Calculated properties

When an isolated pair of neutral B and Y atoms (lowest electronic state found, the interaction energy over the bare nuclei's repulsion) is calculated with scalar-relativistic r2SCAN (remark: not checked against measurements), the screening function (0.4 Å apart) is 0.119, the screening function (0.45 Å apart) is 0.0974, the screening function (0.5 Å apart) is 0.0804, the screening function (0.6 Å apart) is 0.0565, the screening function (0.7 Å apart) is 0.0406 and the screening function (0.8 Å apart) is 0.0288.

When Al in place of Ti in the a-HfO2 stack between TiN(111) electrodes, with an added 5.2 O/nm² (in the electrode's outer plane at interface 1, at a site bonded to 3 N + 3 O, 8.6×10¹³ per cm²) is calculated with LAK (remark: one site in one model; only its sign was checked against measurements), the shift of the electron barrier (positive if the effective work function rises) is -0.03 eV.

We ran LAK ΔSCF on r2SCAN geometries on the O atom (of those within 4 Å) whose 1s level changes most at an O vacancy (charge 0) in non-crystalline In–Ga–Zn oxide with [In]:[Ga]:[Zn] = 4:2:3 (remark: not checked against measurements; a learned potential made the glass; some sites may ionize in a larger cell; some sites include a lasting rearrangement of the glass) and found that its core-level O 1s binding-energy shift (relative to its element's mean in the defect-free film, mean over 19 sites) is -0.25 eV, its core-level O 1s binding-energy shift (relative to its element's mean in the defect-free film, lowest of 19 sites) is -0.96 eV, its core-level O 1s binding-energy shift (relative to its element's mean in the defect-free film, highest of 19 sites) is 0.36 eV, its scatter (1σ) of the core-level O 1s binding-energy shift (over 19 sites) is 0.35 eV, its core-level O 1s binding-energy shift (relative to its element's mean in the defect-free film, mean over the 3 sites where it's bonded to 3 In and 1 Zn) is -0.20 eV and its core-level O 1s binding-energy shift (relative to its element's mean in the defect-free film, mean over the 3 sites where it's bonded to 1 In, 1 Ga and 1 Zn) is -0.49 eV.

We ran r2SCAN ΔSCF on r2SCAN+rVV10 geometries on a surface Ru atom (bonded to 9 Ru, and to F of the adsorbate; 1.2 Å below the adsorbate-free surface's top heavy atom) beside intact adsorbed TaF5 on Ru(0001) slab with an ordered (2×2) overlayer of O adatoms in threefold hcp positions (¼ monolayer) (coverage 0.99 per nm²) (remark: its lab check passed, but had no case like this) and found that its core-level Ru 3d5/2 binding energy (from the Fermi level, calibrated to one measured line) is 279.69 eV, its core-level Ru 3d5/2 binding-energy shift (relative to the substrate's own line) is -0.30 eV, its initial-state part of the Ru 3d5/2 shift (relative to the substrate's own line) is -0.26 eV and its final-state (screening) part of the Ru 3d5/2 shift (relative to the substrate's own line) is -0.04 eV.

We ran transition-state theory on r2SCAN+rVV10 on methoxo(methyl)bis(methylcyclopentadienyl)hafnium adsorbed on a full inhibitor layer of acetylacetone (enol) (bound by Hacac → C5H7O2* + ½ H2; 2.7 per nm²), less one molecule per cell, on Cu (111), bare (1.48 nm² cell, gas at 10 Pa) (remark: not checked against measurements; with estimated vibrations) and found that its log10 of the equilibrium fractional coverage by the intact molecule, ignoring reactions (250 °C) is -4.2.

We ran ωB97M-V/SMD//B3LYP-D4 on the first intermediate along the reaction coordinate for breaking the Si-N bond of Si(NHSiH3)2F-NHSiH3 (a cluster representing silicon nitride) with H2F3⁻ in aqueous medium (3 further explicit waters, etchant at 1 mol/L, associative path; at this point: adduct) and found that its Si-N Wiberg bond order (bond to the leaving group) is 0.74, its intrinsic atomic orbital charge on the central Si is 1.81 e and its intrinsic atomic orbital charge on the leaving N is -1.18 e.

When a vacancy of Si next to interstitial H in 3C-SiC in F-43m (3C polytype, charge -1, spin 1, about C3v symmetry, nucleus: Si with 4 C at 1.83 to 1.91 Å, 1.83 Å from the atom with the most spin, mean of 6 alike) is calculated with HSE06 (remark: the isotropic part lacks core polarization), the principal ²⁹Si hyperfine value (smallest in size) is 10.3 MHz, the principal ²⁹Si hyperfine value (middle in size) is 11.2 MHz and the principal ²⁹Si hyperfine value (largest in size) is 12.0 MHz.

We ran LDA on polar orthorhombic (Pca21) HfO2 with Ba on 3.12% of the cation sites and compensating vacancies on 1.56% of the O sites ((001) film at +2% biaxial strain, one quasi-random Hf31BaO63 cell) (remark: not checked against measurements) and found that its mean static permittivity (at fixed strain) is 23.7, its static permittivity normal to the film (at fixed strain) is 23.6, its mean optical permittivity is 5.13, its static permittivity along the long axis a (at fixed strain) is 21.2, its static permittivity along b (at fixed strain) is 26.2 and its static permittivity along the polar axis c (at fixed strain) is 23.6.

When TiCl3/C54-TiSi2(111) (Si-terminated) is calculated with detailed balance with unit sticking on RPBE//rev-vdW-DF2 (remark: the same calculation in rev-vdW-DF2 missed its lab check on binding energies), the log10 of the desorption rate constant in s⁻¹ (200 °C) is 8.3, the log10 of the desorption rate constant in s⁻¹ (300 °C) is 9.7 and the log10 of the desorption rate constant in s⁻¹ (400 °C) is 10.7.

We ran r2SCAN+rVV10//rev-vdW-DF2 on the reaction Ni(CH2CHCH2)Cp(g) + 1.089 AlH(CH3)2(g) → NiAl(s) + 0.08929 AlCp(g) + 1.946 CpH(g) + 11/4 H2(g) (remark: this method missed its lab check, putting depositions too far uphill) and found that its electronic reaction energy is -0.52 eV, its reaction free energy with each gas at 1 bar (200 °C) is -2.08 eV, its reaction free energy with each gas at 1 bar (300 °C) is -2.33 eV and its reaction free energy with each gas at 1 bar (400 °C) is -2.58 eV.

We ran r2SCAN+rVV10 on the reaction O-H* + HfCp(NMe2)3 → O-Hf(C5H5)(NMe2)2* + HNMe2 (HfCp(NMe2)3 = (cyclopentadienyl)tris(dimethylamido)hafnium) at a full inhibitor layer of methanethiol (bound by MeSH + OH* → CH3S* + H2O; 3.3 per nm²) on amorphous HfO2 with 6.7 OH per nm² (1.19 nm² cell) (remark: not checked against measurements; a spectator ligand has slipped on or left its metal; one patch of a glass that a learned potential made; the top may be a constrained point on the way into the layer) and found that its transition-state energy (relative to the separated reactants) is 0.78 eV, its activation barrier (from the adsorbed state) is 1.80 eV and its shift of the transition-state energy by the inhibitor (inhibited less uninhibited surface, each at its best site) is 2.51 eV.

When the Σ19 (532)[-111] symmetric tilt grain boundary in diamond-cubic Ge is calculated with r2SCAN (remark: not checked against measurements; a lower structure may exist; the cut leaves faces that lie above the crystal's plain ones; may depend on the cell's size), the work of separation is 1.77 J/m².